Simulation summary

Within optB88-vdW//rev-vdW-DF2, HCOO* on Ru(10-15) at an EtCp precoverage of 1.8 nm⁻² (1.69 nm² cell) (remark: the same calculation in rev-vdW-DF2 missed its lab check on clean surfaces; the clean surface's cell may differ in width) is found to have an E_ads − E_ads(clean surface), positive if weaker of -0.11 eV.